intermediate in the aqueous cleavage of the Si-Si bond of Si(OH)3-Si(GeH3)3 (a cluster model of SiGe) by water, 3 further explicit waters, in pure water, direct path with no adduct; at this point: with the bond broken and a new group on the center / B3LYP-D4/C-PCM / length of the Si–Si bond to the leaving group: 4.305 angstrom
A-type La2O3, hydrogen at an interstitial site adjacent to hydrogen at an interstitial site, charge 0, C2h symmetry, local vibrational mode: the 4th highest of 4, a hindered rotation of H2, far from harmonic / r2SCAN / mode kinetic energy fraction on one of the two defect H atoms: 0.50 / fractional contribution to the mode's kinetic energy from the defect's other hydrogen atom: 0.48 / angle between the c axis and the displacement of one of the two H atoms in the defect: 15 degrees
adsorbate-free wurtzite-structure ZnO(10-10), ordered monolayer of the carboxylic acid C12H24O3 (R-COOH → RCOO* + H*, R = 11-hydroxyundecyl, H* on a surface anion), 2.98 molecules per nm², 1 per cell / rev-vdW-DF2 (remark: not checked against measurements) / grafting energy per molecule from the vapour onto the ungrafted surface (favourable when negative): -3.18 eV / ΔE_rxn per unit area (vs uncoated surface + gas, negative if exothermic): -9.5 eV/nm²
monoclinic HfO2(001) on amorphous SiO2, Hf atom (bonded to 6 O at 1.95 to 2.33 Å; 2.2 Å from the defect's centre; 1.1 Å into the monoclinic HfO2 from the interface) at an O vacancy (charge +1; spin moment 1 μB; 0.8 Å into the monoclinic HfO2 from the interface) in a stack / PBEsol ΔSCF on HSE06 geometries (remark: atoms' shifts narrowly missed their lab check; one small model of the interface; the frozen core made Hf's shifts 21% too large in test molecules) / initial-state Hf 4f binding energy shift relative to the same atom in the defect-free structure: 0.64 eV
amorphous In-Zn oxide (In:Zn = 1:2), O atom (bonded to 2 In and 2 Zn; 3.37 Å from the defect) at interstitial H (charge +1; as a hydroxyl; nearest metals In at 2.5 Å, In at 2.5 Å, In at 2.6 Å, In at 2.7 Å and In at 3.5 Å) / HSE06 on r²SCAN geometries (remark: such values missed their lab check; a learned potential made the glass; includes a lasting rearrangement of the glass; the sign means little, as η is near 1) / oxygen-17 quadrupolar coupling C_Q: -1.99 MHz
cubic BAs (F-43m), arsenic-on-boron antisite defect adjacent to hydrogen at an interstitial site, charge -1, C3v symmetry, local vibrational mode: the 2nd highest of 2, a bend or wag of H across its bond to As, 2-fold degenerate / r2SCAN / mode frequency (harmonic): 978 cm-1 / harmonic mode frequency ω (64-site supercell, Brillouin zone sampled at one point): 975 cm-1
(101) face of low-cristobalite SiO2 carrying 4.9 F atoms per nm², recoil ejection of Si from the surface, kick along the outward normal to the Si atom, which has 4 Si-O bonds to the surface and lies 2.44 Å below the highest atom, 1.63 nm² cell at 0 K, one trajectory after a recoil of 32.23 eV / r²SCAN molecular dynamics / Si restoring force (t = 34.25 fs): 4.00 eV/Å / Si restoring force (t = 42.48 fs): 2.43 eV/Å / Si restoring force (t = 50.21 fs): 1.73 eV/Å / Si restoring force (t = 60.47 fs): 0.91 eV/Å / Si restoring force (t = 71.51 fs): 0.47 eV/Å
hydroxylated rutile SnO2(110) with 4.7 terminal and 4.7 bridging OH groups per nm², reaction OH* + AcOH → OAc* + H2O (surface group's replacement), 1.29 nm² cell / RPBE//r²SCAN+rVV10 (remark: not checked against measurements; sensitive to the slab's thickness) / Ea (relative to the adsorbed state): 1.40 eV / transition-state energy relative to the separated reactants: 1.30 eV / ΔE‡_rev (adsorbed products): 0.91 eV